1. AuHf₃N₂ [No. 194]: DFT-r2SCAN unscreened free-electron (Drude) plasma energy 4.11 eV, lowest bare plasma energy over all polarisations 3.72 eV, lowest volume plasmon energy Ep 15.01 eV, Q_LSP (−ε′/ε″) at 633 nm 0.49, total solar absorptance of an opaque surface 38 %, daylight transmission at 10 nm thickness 30 %
2. PdIn₃ [No. 62]: DFT-r2SCAN unscreened free-electron (Drude) plasma energy 5.57 eV, lowest bare plasma energy over all polarisations 5.00 eV, lowest volume plasmon energy Ep 11.81 eV, Q_LSP (−ε′/ε″) at 633 nm 0.72, total solar absorptance of an opaque surface 25 %, daylight transmission at 10 nm thickness 15 %
3. Mo2S3 [P21/m]: DFT-r2SCAN unscreened free-electron (Drude) plasma energy 2.85 eV, lowest bare plasma energy over all polarisations 0.97 eV, total solar absorptance of an opaque surface 58 %, daylight transmission at 10 nm thickness 32 %, spectral width of the hyperbolic regime 0.56 eV, avg. Im ε_inter for λ from 800 to 2500 nm 11
4. AgAuSe₂ [No. 14]: DFT-r2SCAN unscreened free-electron (Drude) plasma energy 2.10 eV, lowest bare plasma energy over all polarisations 1.22 eV, lowest volume plasmon energy Ep 12.43 eV, total solar absorptance of an opaque surface 54 %, daylight transmission at 10 nm thickness 36 %, spectral width of the hyperbolic regime 0.28 eV